Computed values

Compound  System  Method  Density of states within about 0.2 eV of the Fermi level [states/eV per atom]  Binding energy of the two layers [J/m²]
tantalum disulphide (TaS$_{2}$)  2D sheet, 180°-twisted bilayer with S in the hollow position  PBE+D3(BJ)  0.742  0.539